First-principles data

DFT-PBE run on Lu2CoZrO6 in Fm-3m (remark: doubtful) finished: net magnetic moment = 0.07 μB/atom
DFT-PBE run on La2ScRuO6 in P4/mmm finished: net magnetic moment = 0.08 μB/atom